Calculations on wolframite-type gallium orthoniobate with r²SCAN yield a calculated smallest direct gap of 3.698 eV.